Calculated properties

1. InSbNb$_2$O$_8$ [C2]: r2SCAN (remark: doubtful: the cell and its end members may not have kept one structure) ΔH$_{mix}$ relative to InNbO$_4$ (C2/c) and SbNbO$_4$ (C2/c) 22.42 meV per atom